DFT results

MnMg3Se4 (#215) by r2SCAN+rVV10 -> electron DOS effective mass 0.41 m0, N_c at 300 K 6.6e+18 cm^-3, CB1–CB2 separation within the CBM spin channel 0.05 eV, hole effective mass 1.1 m0, valence-band density-of-states effective mass 3.2 m0, effective density of states in the valence band at 300 K 1.4e+20 cm^-3
U2Sn2S7 (Imm2) by r2SCAN -> electron DOS effective mass 13 m0, N_c at 300 K 1.2e+21 cm^-3, CB1–CB2 separation within the CBM spin channel 0.01 eV, hole effective mass 1.3 m0, valence-band density-of-states effective mass 2.2 m0, effective density of states in the valence band at 300 K 8.3e+19 cm^-3
GeSi (#164) by r2SCAN -> electron DOS effective mass 1.0 m0, N_c at 300 K 2.6e+19 cm^-3, energy distance from the lowest conduction band to the next 0.36 eV, hole effective mass 0.34 m0, valence-band density-of-states effective mass 0.54 m0, effective density of states in the valence band at 300 K 9.9e+18 cm^-3
RhCoSrO6 (#1) by r2SCAN+U -> electron DOS effective mass 20 m0, N_c at 300 K 2.2e+21 cm^-3, CB1–CB2 separation within the CBM spin channel 0.11 eV, hole effective mass 6.0 m0, valence-band density-of-states effective mass 6.7 m0, effective density of states in the valence band at 300 K 4.3e+20 cm^-3